transition-state theory on RPBE with PBEsol's prefactor predicts that a single W adatom on the Ru(0001) surface whose outermost layer is one-quarter Ga (remark: not checked against measurements; the added element's arrangement is assumed) has a jump rate per path along the easiest diffusion direction at 25 °C of 9e-11 s⁻¹, a jump rate per path along the easiest diffusion direction at 100 °C of 3e-06 s⁻¹, a jump rate per path along the easiest diffusion direction at 250 °C of 0.43 s⁻¹ and a jump rate per path along the easiest diffusion direction at 400 °C of 310 s⁻¹.

DFT (PBEsol) gives the band of the O-H stretch of weakly hydrogen-bonded OH bonded to Si (one mode per cell) at the reacting site after the step O-HfCl3* + H2Se → O-HfCl2(SeH)* + HCl (earlier: HfCl4 binds at O-H and loses Cl as HCl) on α-cristobalite SiO2(101) surface with 4.9 single silanol groups per nm² (supercell cross-section 1.6 nm²) (remark: not checked against measurements; the product may have lower forms) an IR band intensity per simulation cell (electric field along the surface normal) of 260 km/mol.

ωB97M-V//ωB97X-D3(BJ) gives the protolytic ligand exchange Al(CH3CH(CH3)O)(CH3)2 + CH3SH → Al(CH3S)(CH3)2 + CH3CH(CH3)OH in the gas phase an Eckart tunneling correction factor for the highest transition state at 100 °C of 1, an Eckart tunneling correction factor for the highest transition state at 200 °C of 1, an Eckart tunneling correction factor for the highest transition state at 300 °C of 1 and an Eckart tunneling correction factor for the highest transition state at 400 °C of 1.

DD-PBE0 on r2SCAN geometries gives an interstitial Y atom in organosilicate glass (SiCOH) with CH3:Si = 1:1 (in charge state +2, EF = (E_VBM + E_CBM)/2, averaged over the most favourable site per cell) (remark: not checked against measurements; the glass is a bond-switching model) an insertion energy relative to an isolated Y atom of -3.66 eV.

PBEsol (partly with r2SCAN force constants) + T-matrix and Boltzmann transport predicts that the Al_i defect in cubic gallium phosphide (1×10²⁰ cm⁻³ of defects in the +1 charge state, neglecting phonon-carrier scattering) (remark: the same calculation in r2SCAN missed its lab check on dopants that give free carriers; the defect's scattering is probably a little low; may not be converged in the phonon mesh) has a κ_lat(200 K) of 47.8 W/(m·K), a κ_lat(400 K) of 26.0 W/(m·K) and a κ_lat(600 K) of 18.6 W/(m·K).

DD-r2SCAN gives S on O's site next to a vacancy of Ga in β-Ga2O3 (C2/m) (on the Ga site with 4 O neighbours at a mean 1.84 Å and the O site with 4 Ga neighbours at a mean 2.01 Å, net spin 1 μB at charge +2 and 0 μB at charge +1, in a metastable form at charge +2 and +1) (remark: it has rearranged away from the named sites; one charge is never the lowest (negative U); the same atoms are lower as another defect; the host also self-traps holes; such values missed their lab check) an emission linewidth at 0 K for hole capture by the +1 charge state of 0.54 eV.

RPBE predicts that a lone Mn ad-atom on Au(111) (remark: the same calculation in r2SCAN+rVV10 missed its lab check on barriers) has an adatom migration barrier for hopping in the most favourable direction of 0.052 eV and an exchange-mechanism migration barrier of the adatom at the surface of 0.302 eV.

HSE06 ΔSCF on r2SCAN+rVV10 geometries gives a Co atom (in C5H5Co; bonded to 5 C, and to 3 O of the surface) of the adsorbed product of the step O-H* + CoCp2 → O-Co(C5H5)* + CpH on hydroxylated α-Al2O3(0001) termination with 15.3 μ-OH/nm² (surface coverage 0.73 nm⁻²) (remark: not checked against measurements; the program warned about the relaxation's electronic state; the product may have lower forms; less sure, as electrons probably drifted into a level that the hole pulls down; about the mean of a spin-split line; functionals disagree widely; less sure for a transition metal in a compound) a core-level Co 2p3/2 binding-energy shift relative to Co bonded to 7 C in gaseous CoCp(CO)2 of -1.25 eV.

r2SCAN+rVV10 predicts that a freestanding rutile-type TiO2 (P42/mnm) nanosheet with (101) faces and a thickness of 6 cation layers (2×1 cell, 3 O replaced by 2 N, done 1 times on each face per 50 Å²) (remark: not checked against measurements; these methods wrongly put other TiO2 phases below rutile) has an energy relative to the bulk rutile (P42/mnm) phase and free NH3 and H2O at 0 K of 663.3 meV per cation.

HSE06 ΔSCF on r2SCAN geometries gives the Br_O defect in m-hafnium oxide (charge -1, on the O site with 3 Hf at 2.04 to 2.14 Å, atom: O with 3 Hf at 2.01 to 2.20 Å and 1 Br at 2.60 Å, 2.6 Å from the defect) (remark: such values missed their lab check) an O 1s BE shift referenced to the same crystallographic site in the pristine host of -0.68 eV and an O 1s core-level shift with respect to the site-averaged pristine bulk value of -0.93 eV.

r2SCAN+rVV10 predicts that a C atom (bonded to H and 2 C, and to 2 Mo of the surface; one of 2 alike) of intact adsorbed Ru(acac)3 on adsorbate-free Mo (110) facet (surface coverage 0.65 nm⁻²) (remark: partly dissociated, with a bond stretched by over 18%; at best metastable, as a reacted form is lower) has an internuclear distance of the carbon-hydrogen bond of 1.09 angstrom, a smallest bond length d(C–C) of 1.45 angstrom, a d_max(C–C) of 1.46 angstrom, a shortest adsorbate–surface C–Mo distance of 2.52 angstrom, a d_max(C–Mo) to the surface of 2.55 angstrom and a height above the topmost non-hydrogen atom of the adsorbate-free surface of 2.2 angstrom.

r2SCAN meta-GGA gives an In atom (bonded to 6 O; 3.83 Å from the defect) at an O vacancy (charge +2; the missing O was bonded to 2 In and 1 Ga; nearest metals Ga at 2.3 Å, In at 2.5 Å, In at 2.5 Å, Ga at 2.6 Å and In at 2.9 Å) in a-In-Ga-O (cation ratio In:Ga = 3:1) (remark: not checked against measurements; a learned potential made the glass; without the cell's charged background, about 0.2 eV higher per unit of positive charge; with the core hole its sign may differ) an In 1s XPS binding energy shift (initial-state approximation) referenced to the mean of all In sites in the defect-free film of 0.31 eV and an initial-state In 1s core-level shift (CLS) from the same atom's binding energy in the pristine structure of 0.26 eV.

r2SCAN meta-GGA predicts that Mn replacing Si at the (101) twin boundary in C54-phase TiSi2 (one solute atom per 0.80 nm², substituted for Si lying 2.1 Å from the boundary plane, a and c taken as the shortest and longest axes) (remark: not checked against measurements) has an energy change on moving the solute from a substitutional site in bulk TiSi2 to the segregation site of -0.17 eV.

r2SCAN with HSE06 band edges predicts that the Na_Sn defect in ordered inverse spinel zinc orthostannate (P4122, No. 91) (under the most favourable growth conditions for the dopant, Δμ_Na = -2.42 eV and Δμ_Sn = -3.41 eV relative to the elemental phases) (remark: an unsure finite-size correction; not checked against measurements) has an energy of formation for net charge -3 with the electron chemical potential at the VBM of 10.52 eV.

rev-vdW-DF2 with HSE06 band edges predicts that the B_O defect in MgZnO2 (Pmc21, No. 26) (ordered alloy, 2a site coordinated by 2 Mg and 2 Zn at an average distance of 1.98 Å, chemical potentials set to those of the pure elements) (remark: an unsure finite-size correction; not checked against measurements) has an energy of defect formation with the Fermi level at the gap centre of 4.39 eV and a stable charge state q at midgap EF of 3 e.

PBE0-D4//rev-vdW-DF2 predicts that solid Y(bipy)(C6H9O2)3 (C6H9O2 has SMILES CCC(=O)C=C(C)[O-]) (molecular crystal, space group P21/c, 4 formula units per primitive cell, hypothetical packing copied from the Er analogue) (remark: the same calculation in rev-vdW-DF2 missed its lab check on differences between like compounds) has an E_sub (no ZPE or thermal corrections) of 193.2 kJ/mol, a ΔH_sub(298 K) estimated as ΔE_static − 2RT of 188.2 kJ/mol and a dispersion component (D4) of the static energy of sublimation of 192.7 kJ/mol.